Calculated properties

Compound & Case & Functional & Remark & Result \\
\hline
tBuOH adsorbed on amorphous SiO2 with 4.1 OH per nm² & 0.69 intact molecules per nm² & HSE06-D3//r²SCAN+rVV10 & the same calculation in r2SCAN+rVV10 missed its lab check; one small patch, and a learned potential made the glass; the surface is metastable, as it has a lower form & Ead (negative values indicate attraction to the surface) -1.17 eV \\
Si2Cl6 adsorbate on a hydroxylated monoclinic HfO2(-111) surface with terminal and bridging OH coverages of 2.3 and 2.3 per nm², respectively & 0.76 intact molecules per nm² & ωB97M-V//r²SCAN+rVV10 & not checked against measurements; partly dissociated, with a bond stretched by over 18%; at best metastable, as a reacted form is lower in r2SCAN+rVV10 & Ead (negative values indicate attraction to the surface) -2.09 eV \\
acetic acid adsorbed on bare Si(100), with buckled dimers (p(2×2)) & 0.85 intact molecules per nm² & CCSD(T)-corrected RPA+rSE//r²SCAN+rVV10 & this method missed its lab check & Ead (negative values indicate attraction to the surface) -1.69 eV \\
O-precovered Mo(110) (6.8 O per nm²) with adsorbed Mo(PF3)6 & simulation cell of 1.75 nm² in the surface plane & rev-vdW-DF2 & this method missed its lab check on clean surfaces & adsorption energy, with more negative values meaning stronger binding -0.59 eV; adsorption energy difference from the bare surface (positive if weaker) -0.15 eV \\
CH3CHO* on Ru(10-15) & - & r²SCAN+rVV10//rev-vdW-DF2 & the same calculation in rev-vdW-DF2 missed its lab check & adsorption energy, with more negative values meaning stronger binding -2.07 eV; formation energy w.r.t. CH4(g) + H2O(g) + H2(g) 0.80 eV \\
AlH2(acac) adsorbed on Rh(111) & acac: acetylacetonate & RPBE//rev-vdW-DF2 & the same calculation in rev-vdW-DF2 missed its lab check; some starts fell apart, so it may be short-lived & adsorption energy, with more negative values meaning stronger binding -0.43 eV; formation energy relative to Al(s), CH4(g), H2O(g) and H2(g) 4.76 eV \\
SiHMe3 adsorbed on bare anatase TiO2(101) & 0.86 intact molecules per nm² & ωB97M-V//r²SCAN+rVV10 & not checked against measurements & Ead (negative values indicate attraction to the surface) -0.74 eV \\
HfCl4 adsorbed on fluorinated bixbyite In2O3(111), with 10.1 F per nm² & coverage 0.56 per nm², intact & HSE06-D3//r²SCAN+rVV10 & not checked against measurements; one of several forms of this termination; a bond of the surface opens & Ead (negative values indicate attraction to the surface) -2.65 eV \\